Simulation summary

We ran r2SCAN+rVV10 on the KAlSi3CS6(11-20) surface (space group R3m) and found that its E_vac − E_VBM is 5.3 eV.
When the (001) surface of ThPaSe4 (space group P2/m) is calculated with r2SCAN+D4, the E_vac − E_VBM is 5.1 eV.